Computed values

Q: What does r2SCAN+rVV10//rev-vdW-DF2 give for the bond scission of adsorbed MoO2Br2 that gives MoOBr2* and O* on molybdenum (110) (remark: this method puts whole depositions too far uphill)?
A: The reaction energy (each species adsorbed separately) is -0.15 eV.

Q: What does optB88-vdW//r2SCAN+rVV10 give for the reaction HfCl4 → HfCl3* + Cl* at a full inhibitor layer of butanethiol (bound by BuSH → C4H9S* + H*; 4.4 per nm²) on clean NiSi(010) (Pnma setting, b the shortest axis) (supercell area of 1.13 nm²) (remark: not checked against measurements; other bonds change too; the slab has a lower form)?
A: The reaction energy (from the separated reactants to the adsorbed products) is 0.23 eV.

Task: estimate the r2SCAN+rVV10//rev-vdW-DF2 result for the reaction Ir(MeCp)(cod)* → Ir(cyclo[C(CH2)CHCHCHCH])(cod)* + H* on Ir(211) (cod: 1,5-cyclooctadiene) (remark: this method puts whole depositions too far uphill).
Answer: reaction energy (each species adsorbed separately) -1.21 eV

Task: estimate the r2SCAN+rVV10//rev-vdW-DF2 result for scission of surface-bound CHCHCHC into surface-bound CHCHC and CH on Ru(10-11) (remark: not checked against measurements).
Answer: reaction energy (each species adsorbed separately) -0.63 eV

Task: estimate the r2SCAN+rVV10 result for the reaction Ru(dmbd)(CO)3 → Ru(dmbd)(CO)2* + CO* (Ru(dmbd)(CO)3 = tricarbonyl(2,3-dimethylbutadiene)ruthenium) at a full inhibitor layer of ethanol (bound by EtOH → C2H5O* + ½ H2; 6.7 per nm²) on bare TiN(100) surface (supercell area of 1.78 nm²) (remark: not checked against measurements).
Answer: reaction energy (from the separated reactants to the adsorbed products) 0.84 eV

Q: What does RPBE//r2SCAN+rVV10 give for the reaction O-H* + ZrCp(NMe2)3 → O-Zr(C5H5)(NMe2)2* + HNMe2 (first ligand exchange) on amorphous HfO2 with 6.7 OH per nm² (1.19 nm² cell) (remark: not checked against measurements; one patch of a glass that a learned potential made; other bonds change too)?
A: The reaction energy (from the separated reactants to the separated products) is -0.64 eV, the reaction energy (from the separated reactants to the adsorbed products, before desorption) is 0.15 eV and the desorption energy of the gaseous product is -0.79 eV.

Task: estimate the HSE06-D3(BJ)//r2SCAN+rVV10 result for the etch step (*Si)2(*SiCl)SiCl → the surface without it + SiCl2(g) (SiCl2 leaving, with its neighbour's Cl) on Si(100) 2×1 with both atoms of every dimer bearing one Cl (cell area 1.18 nm²) (remark: not checked against measurements).
Answer: reaction energy (to the separated products, at the best site found) 5.78 eV

Q: What does RPBE//r2SCAN+rVV10 give for the ligand transfer F* + Al(C2H5)3 → C2H5* + AlF(C2H5)2, which hands C2H5 to a top Ga atom (originally bonded to 3 F and 2 O) on fluorinated (010)-oriented beta-phase Ga2O3, fluorine areal density 11.6×10¹⁴ cm⁻² (cell area 1.37 nm²) (remark: not checked against measurements; the surface is metastable, as it has a lower form)?
A: The reaction energy (from the separated reactants to the separated products) is -1.51 eV, the reaction energy (from the separated reactants to the adsorbed products, before desorption) is -1.46 eV and the desorption energy of the gaseous product is -0.05 eV.

Task: estimate the r2SCAN+rVV10//rev-vdW-DF2 result for the elementary step cyclo[CH(SiCl)CHCHCHCH]_ads → Cp_ads + SiCl_ads at the silicon-terminated Mo3Si(110) surface (remark: not checked against measurements).
Answer: reaction energy (each species adsorbed separately) 0.12 eV

Q: What does rev-vdW-DF2 give for the reaction HF* + O* → OH* + F* on Rh(111) (remark: not checked against measurements)?
A: The reaction energy (each species adsorbed separately) is 0.08 eV.

Task: estimate the optB88-vdW//rev-vdW-DF2 result for the SiH3F* → SiH3* + F* step on ruthenium/silicon-terminated CsCl-type RuSi(110) (remark: not checked against measurements).
Answer: reaction energy (each species adsorbed separately) 0.43 eV

Task: estimate the r2SCAN+rVV10 result for the reaction MoO2Cl2 → MoOCl* + O* + Cl* (in which further bonds part too) on bare C54-TiSi2(001) (1.57 nm² cell) (remark: not checked against measurements; other bonds change too; the slab has a lower form).
Answer: reaction energy (from the separated reactants to the adsorbed products, with the surface annealed) -6.13 eV